S on Si's site with added H near the interface of Si3N4 on Si(001), 3.3 Å into the Si from interface 1; HSE (remark: one site in one model; includes a wider rearrangement of the stack; not checked against measurements); E_b (relative to H_i at 8.5 Å depth in Si, E_F = E_C of Si, positive if bound) 2.30 eV